Computed values

| formula | space group | functional | remark | mixing enthalpy with respect to R3m CaHOF and R3m ZnHOF [meV per atom] |
|---|---|---|---|---|
| CaZn2H3O3F3 | Cm | WC | doubtful: it includes the strain energy of another functional's geometry | 2.116 |